First-principles data

We ran r2SCAN+rVV10 on a surface Al atom (bonded to 4 N, and to Al of the adsorbate; 1.1 Å below the adsorbate-free surface's top heavy atom) beside reacted AlCl3 (split into AlCl2 (on Al and N) and Cl (on Al)) on bare AlN(10-10) surface (coverage = 1.08/nm2) (remark: other products may be lower) and found that its shortest Al-N bond distance is 1.81 angstrom, its distance from Al to its farthest bonded N neighbor is 1.91 angstrom and its Al–Al_ads bond length is 2.44 angstrom.